Ge3Si5C5Sn3 in Pm, B substituting for C (site 5 of 5), 10% B | DFT-r2SCAN | density of states within about 0.4 eV of the Fermi level 0.104 states/eV per atom
Pb<sub>2</sub>Sn<sub>2</sub>I<sub>3</sub>Br<sub>5</sub>, 2D form | HSEsol (remark: doubtful: the cells may differ in a second way, such as a distortion that only some of them made, so their differences needn't come from the stated change) | calculated band gap 2.89 eV
Ag<sub>6</sub>AsPS<sub>8</sub> in Pm, No. 6 | DFT-PBEsol | volume 21.2 Å³/atom
Sc4AlN5 in C2/m, (100) surface, 9.0 Å film | PET-OMAD-S (machine-learned potential) | surface energy 3.42 J/m2
niobium tungsten telluride NbW<sub>3</sub>Te<sub>8</sub> in Pm, No. 6 | PBE+D3(BJ) | formation energy -0.17 eV/atom
beta-Ge3N4 in P63/m, (0001) surface, 4.7 Å film | HSE06@PBE | electron affinity 5.67 eV
tin silicide SnSi<sub>7</sub> in R3m, No. 160 | DFT-PBEsol | lattice constant a 3.931 Å | lattice constant c 38.75 Å
titanium indium oxide TiIn<sub>3</sub>O<sub>6</sub> in R3, No. 146 | revPBE (remark: doubtful: it includes the strain energy of another functional's geometry) | formation energy -1.68 eV/atom
tantalum molybdenum nitride TaMoN<sub>2</sub> in P-3m1, No. 164 | DFT-PBE | lattice constant a 5.793 Å | lattice constant c 5.775 Å
(11-20)-oriented VGe<sub>2</sub>Sb surface in R3m, No. 160, d<sub>slab</sub> = 5.5 Å | DFT-PBE | calculated band gap 0.00 eV
Zn<sub>3</sub>Si<sub>2</sub>GeN<sub>6</sub> in P31m, No. 157, Al dopant on a Si site (Al<sub>Si</sub>), 1/6 substitution | DFT-PBE | lattice constant a 5.406 Å | lattice constant c 5.303 Å | mean distance from the doped site to its 4 nearest neighbours 1.934 Å | change in volume per atom 0.220 %
Ga4PAs3 in Cm, (010) surface, 4.0 Å film | DFT-PBEsol | ionization energy 5.35 eV
Au-Cd compound AuCd, slab model of the (11-20) surface, thickness t ≈ 8 Å | DFT-PBE (remark: doubtful) | density of states within about 0.2 eV of the Fermi level 0.455 states/eV per atom
A15 Mo<sub>3</sub>Ga, neutral Ga-site vacancy (V<sub>Ga</sub>), 32-atom host supercell | DFT-PBEsol | mean outward shift of the defect site's first shell of neighbours -0.050 Å | largest shift of a host atom 0.051 Å
rubidium mercury arsenide RbHg<sub>4</sub>As<sub>3</sub> in P4/mmm, No. 123 | PBEsol+D3(BJ) | calculated band gap 0.00 eV
lead tin telluride PbSnTe<sub>2</sub> in P4/mmm, No. 123 | PET-OMAD-S (machine-learned potential) | formation energy -0.33 eV/atom